DFT results

compound; space group; functional; result
RbInP2S6; P312, no. 149; HSE06; "calculated lowest direct bandgap 3.21 eV; ρ_calc 2.64 g/cc"
Zn4SbBr5; Pmm2, no. 25; r2SCAN+rVV10 with independent particles and HSE06's gap; "electronic contribution to the relative permittivity at the independent-particle level 4.60; theoretical maximum solar cell efficiency for a film 500 nm thick 10.9 %; optical absorption coefficient α at 589 nm 0.33 per μm"